[r2SCAN meta-GGA] FrRhF6 [R-3], (11-20) surface, 4.0 Å film: magnetic moment per atom = 0.2 μ_B/atom